r2SCAN meta-GGA gives Nb$_6$C$_5$ in contact with InGaP$_2$ (110) an interface energy of 0.93 J/m².

r2SCAN+rVV10 with HSE06 band edges gives a tetragonal ZnSnP$_2$ (110)/tetragonal InGaAs$_2$ (112) [zincblende (110)] stack, fit 2 (remark: not checked against measurements) a valence offset (film less substrate) of -0.45 eV and a conduction offset (film less substrate) of 0.71 eV.

r2SCAN+rVV10 gives trigonal Pd$_3$P$_2$S$_8$ (0001) on a rhombohedral Bi$_2$Se$_3$ (0001) substrate a work of separation of 0.10 J/m², a shortest distance across of 3.58 Å and an interface dipole of -0.07 eV.

r2SCAN meta-GGA predicts that Pt in place of Ni at the interface of NiSi2(110) on Si(110) (1.59×10¹⁴ per cm²) (remark: another sort of site lies lower; an idealized interface; this method failed its lab check) has an electron barrier of 0.34 eV and a hole barrier of 0.44 eV.

r2SCAN meta-GGA predicts that a film of Pt$_3$Ru on a-ZrO$_2$ (remark: a learned potential made the glass) has a work function of the parted electrode of 5.171 eV and a unrelaxed work of separation of 1.719 J/m².

r2SCAN+rVV10 gives P42/mnm TaO2(100) on Pmc21 AlGaN2(100) [wurtzite (11-20)] a shortest distance across of 1.75 Å and an interface dipole of 1.52 eV.

r2SCAN+rVV10 predicts that tetragonal TaTe$_4$ (100) on a cubic TaC (100) substrate has a work of separation of 0.78 J/m², a shortest distance across of 2.96 Å and a contact potential of 1.15 eV.

In the lab, TiN on ZrO2 shows a Schottky barrier for electrons of 2 eV (film, in ZrO2/SrO/ZrO2 capacitor stack, approximate, internal photoemission). r2SCAN+rVV10 with HSE06 band edges predicts that ZrO$_2$ (001) (baddeleyite structure) with a TiN (001) overlayer has an electron barrier of 0.77 eV.

r2SCAN meta-GGA gives SiO$_2$(amorphous)/HfO$_2$(largely crystalline) with a layer of BO_x (remark: a learned potential made the glass) a threshold shift of -0.070 V, an added thickness of 2.224 Å and an energy per cation from its crystalline oxide of 0.133 eV.

r2SCAN+rVV10 with HSE06 band edges gives a tetragonal AgAlSe$_2$ (110)/tetragonal InGaP$_2$ (100) [zincblende (110)] stack, fit 2 (remark: this method missed its lab check) a valence offset (film less substrate) of -0.63 eV and a conduction offset (film less substrate) of -0.10 eV.

r2SCAN+rVV10 with HSE06 band edges predicts that hexagonal ThIr$_5$ (0001)/orthorhombic Sr$_2$Ge (100) (remark: this method failed a lab check: a barrier's change between two metals on one substrate) has an electron barrier of 0.48 eV and a hole barrier of 0.31 eV.

r2SCAN+rVV10 predicts that Pbcn Mo2C(101) on P63/mmc Ho(0001) has a work of separation of 3.99 J/m², a shortest distance across of 2.38 Å and a contact potential of 0.92 eV.

r2SCAN with HSE06 band edges gives Ti in contact with H-terminated diamond (001) (remark: this method failed its lab check) an electron barrier of 4.84 eV and a hole barrier of 0.45 eV.

r2SCAN+rVV10 predicts that MoSi$_2$ (001) (molybdenum disilicide type) with a Ta (110) overlayer (remark: this method failed its lab check) has a work of separation of 4.57 J/m², a work of adhesion (at most twice the metal's surface energy) of 4.57 J/m² and a contact angle of 53 degrees.

r2SCAN+rVV10 gives orthorhombic CdP$_2$ (100) on a trigonal La$_2$O$_3$ (01-11) substrate a work of separation of 0.63 J/m², a shortest distance across of 2.26 Å and an interface dipole of 1.29 eV.

r2SCAN with HSE06 band edges gives Er$_3$Si$_5$ in contact with Si (111), with segregated Ir (remark: this method failed its lab check; 4f levels left out) an electron barrier of 0.18 eV and a hole barrier of 0.94 eV.

r2SCAN+rVV10 predicts that cubic Ta (110) on a rhombohedral CaSnO$_3$ (10-14) substrate has a shortest distance across of 1.99 Å and an interface dipole of 1.08 eV.

r2SCAN meta-GGA gives Hf$_3$Si$_2$ in contact with InAlAs$_2$ (110) an interface energy of 0.85 J/m².

r2SCAN+rVV10 with HSE06 band edges predicts that cubic ScPt$_3$ (110)/cubic AlP (110) (remark: this method failed a lab check: a barrier's change between two metals on one substrate) has an electron barrier of 0.87 eV and a hole barrier of 1.40 eV.

r2SCAN meta-GGA predicts that PdIn on 3C-SiC(110) has an interface energy of 1.82 J/m².

r2SCAN+rVV10 predicts that RuAl(110) on SrF2(111) (fluorite structure) (remark: this method failed a lab check: a work of adhesion's change between two substrates) has a work of separation of 0.51 J/m², a work of adhesion (at most twice the metal's surface energy) of 0.51 J/m² and a contact angle of 144 degrees.

r2SCAN+rVV10 gives Sn(100) on AlF3(01−12) (rhombohedral trifluoride structure) a spacing of 2.83 Å.

r2SCAN+rVV10 with HSE06 band edges gives an orthorhombic PbZrO$_3$ (001)/cubic ZnGa$_2$O$_4$ (100) stack a valence offset (film less substrate) of 2.13 eV and a conduction offset (film less substrate) of 1.24 eV.

dielectric-dependent PBE0 predicts that a-Ti$_{0.5}$Zr$_{0.5}$O$_{1.71}$N$_{0.19}$ on 4H-SiC (remark: a learned potential made the glass) has a calculated insulator gap of 4.238 eV.

a dielectric-dependent hybrid with spin–orbit coupling gives a β-Al$_{1.25}$In$_{0.25}$Ga$_{0.5}$O$_3$/β-(Al$_x$In$_{1-x}$)$_2$O$_3$ (x = 0.75) heterostructure, coherently strained to (−201)-oriented β-Al$_{1.5}$In$_{0.5}$O$_3$ (remark: this method failed a lab check: barrier for holes) a hole barrier from the first layer into the second of -0.083 eV.

r2SCAN meta-GGA predicts that Ti$_2$Ga$_3$ in contact with diamond (111) has an interface energy of 2.86 J/m².

r2SCAN+rVV10 gives cubic Co$_2$FeSi (110) on a monoclinic Ga$_2$Se$_3$ (010) substrate (remark: this method failed a lab check: work of separation) a work of separation of 1.46 J/m².

r2SCAN with HSE06 band edges gives PdSb$_2$ in contact with 4H-SiC (0001) (remark: this method failed its lab check) an electron barrier of 1.57 eV and a hole barrier of 1.57 eV.

r2SCAN+rVV10 with HSE06 band edges gives hexagonal Mg (0001)/monoclinic V$_2$Se$_9$ (110) (remark: this method failed a lab check: a barrier's change between two metals on one substrate) an electron barrier of 0.56 eV and a hole barrier of 0.97 eV.

r2SCAN+rVV10 with HSE06 band edges predicts that rhombohedral Ni$_3$C (10-14)/cubic AlAs (110) (remark: this method failed a lab check: a barrier's change between two metals on one substrate) has an electron barrier of 0.88 eV and a hole barrier of 1.10 eV.

r2SCAN+rVV10 predicts that monoclinic MoTe$_2$ (001) on a tetragonal Hf$_2$Si (211) substrate has a work of separation of 1.25 J/m², a shortest distance across of 2.70 Å and a contact potential of 0.58 eV.

r2SCAN+rVV10 predicts that cubic TiRu (100) on a cubic ScN (100) substrate (remark: this method failed a lab check: work of separation) has a work of separation of 3.99 J/m².